compound; symmetry; system; functional; remark; result
Zr2Si (dizirconium silicide); I4/mcm; V_ZrV_Si; r²SCAN; "this method missed its lab check on diffusion in compounds; its lowest form is 2 × Si vacancy plus Si on Zr's site; a lower path may exist; uses lower magnetic states in which it wasn't relaxed"; "migration barrier in the basal plane 1.63 eV; activation energy for diffusion in the basal plane (formation + migration), stoichiometric crystal at 300 °C 7.37 eV; basal-plane migration barrier relative to the lowest metastable state on the path 1.58 eV"
InGaZnO4 (indium gallium zinc oxide); P2/m; hydrogen diffusing interstitially, with its cations ordered, path: the lowest for long-range travel along one line, charge +1; GGA-PBEsol; not checked against measurements; activation energy for migration 0.27 eV
single Al adatom on the fcc Al (210) surface; -; in a larger cell of 180 sites, ideal cut; RPBE; "the same calculation in r2SCAN missed its lab check; this ideal face wouldn't be stable in equilibrium"; "migration barrier along [001] 0.55 eV; migration energy perpendicular to [001] 0.67 eV"
diffusion of the Si vacancy along the coincidence interface of tetragonal WSi2(110) with Ti-terminated TiN(111); -; matched at 4:9 surface cells, rotated by 0.2°, TiN strained by 1.2% and 0.4%; GGA-PBEsol; "the same calculation in r2SCAN missed its lab check; an idealized interface"; "migration barrier along [-111] 1.70 eV; in-plane diffusion barrier ⊥ [-111] 1.70 eV; lowest-direction migration energy relative to bulk 1.03 eV; migration barrier in the easiest direction minus the bulk's, plus the segregation energy 0.07 eV"
diffusion of the Ni vacancy in bulk MnP-type NiSi; -; -; r²SCAN; not checked against measurements; diffusion barrier 2.12 eV
Al3 Os2; I4/mmm; osmium-site vacancy (V(Os)); RPBE; "the same calculation in r2SCAN missed its lab check on diffusion in compounds; a lower path may exist; uses lower magnetic states in which it wasn't relaxed"; "migration barrier in the basal plane 2.21 eV; activation energy for diffusion in the basal plane (formation + migration), stoichiometric crystal at 300 °C 3.87 eV"
N6 Ta5; P63/mcm; copper diffusing interstitially; optB86b-vdW on r2SCAN geometries; not checked against measurements; "in-plane migration barrier, (001) plane 3.43 eV; upper-bound activation energy for migration in three dimensions 8.85 eV; dissolution energy of Cu at the rate-limiting saddle point (reference: bulk copper) 6.03 eV"
Mo; Im-3m; Nb migration by the vacancy mechanism, on Mo's site, paired with a vacancy of Mo; optB86b-vdW on r2SCAN geometries; not checked against measurements; "migration energy for three-dimensional diffusion 1.21 eV; highest transition-state energy among the impurity hops, referenced to the ground-state impurity–vacancy complex 1.05 eV; binding energy of the solute–vacancy pair (positive values mean binding) -0.01 eV"